DFT results

crystal	system	theory	barrier through the crystal [RT]	log10 of the Henry constant in mmol/(g bar)
LAU-type SiO₂ (393 K, 4 bar)	xenon as the only adsorbate	VASP (rev-vdW-DF2)	9.04	0.744
AlAsO₄ molecular sieve with the ATO structure at 8 bar and 420 K	xenon as the only adsorbate	our DFT code (PBE-D4)	0.931	0.491
LAU-type GaPO₄ (270 K, 1 bar)	krypton as the only adsorbate	our DFT code (rVV10)	5.67	1.74
LAU-type SiGeO4 at 258 K and 3 bar	Kr alone	our DFT code (rVV10)	5.11	1.98
AlPO₄ cancrinite framework at a temperature of 330 K and a pressure of 1.7 bar	xenon as the only adsorbate	our DFT code (PBE-D4)	0.0997	2.14